Calculated properties

Q: What does ωB97M(2) with measured sublimation enthalpies give for the reaction Mo(N(CH3)2)4(g) + 2 BH3(g) → Mo(s) + 2 BH2N(CH3)2(g) + 2 CH2NH(g) + 2 CH4(g) (remark: the same calculation in ωB97M-V missed its lab check)?
A: The ΔH_298K for the reaction is -4.53 eV.